DFT results

gaseous SiMe3(OAc), name: (acetato)trimethylsilane by r2SCAN-D4//ωB97X-D3(BJ) (remark: not checked against measurements) => vertical ionization energy 9.44 eV, adiabatic ionization energy 8.71 eV
gaseous Ru(CO)3(tBu-dad), name: tricarbonyl(1,4-di-tert-butyl-1,4-diazabutadiene)ruthenium by ωB97M-V//ωB97X-D3(BJ) (remark: not checked against measurements) => vertical ionization energy 6.19 eV, adiabatic ionization energy 5.85 eV, vertical electron affinity 0.70 eV, adiabatic electron affinity 1.24 eV, anion vertical detachment energy 1.59 eV
gaseous InMe3(NH3), name: amminetrimethylindium by PBE0-D3(BJ)//ωB97X-D3(BJ) (remark: not checked against measurements) => vertical ionization energy 8.21 eV, adiabatic ionization energy 7.31 eV
gaseous RhCp(C4H6), name: (butadiene)(cyclopentadienyl)rhodium by B2GP-PLYP-D3(BJ)//ωB97X-D3(BJ) (remark: not checked against measurements) => vertical ionization energy 7.28 eV, adiabatic ionization energy 6.86 eV
gaseous La(NH2)3, name: triamidolanthanum by r2SCAN-D4//ωB97X-D3(BJ) (remark: not checked against measurements) => vertical ionization energy 7.42 eV, adiabatic ionization energy 7.22 eV, adiabatic electron affinity 0.28 eV, anion vertical detachment energy 0.43 eV
gaseous TiCl4(NH3), name: amminetetrachlorotitanium by PBE0-D3(BJ)//ωB97X-D3(BJ) (remark: not checked against measurements) => vertical ionization energy 10.54 eV, adiabatic ionization energy 9.69 eV, vertical electron affinity 2.06 eV, adiabatic electron affinity 2.58 eV, anion vertical detachment energy 2.98 eV
gaseous Zn(OSiMe3)2, name: bis(trimethylsiloxo)zinc by r2SCAN-D4//ωB97X-D3(BJ) (remark: not checked against measurements) => vertical ionization energy 8.62 eV, adiabatic ionization energy 8.66 eV, adiabatic electron affinity 0.83 eV, anion vertical detachment energy 2.41 eV
gaseous tBu-dad, name: 1,4-di-tert-butyl-1,4-diazabutadiene by ωB97M-V//ωB97X-D3(BJ) => vertical ionization energy 9.13 eV, adiabatic electron affinity 0.17 eV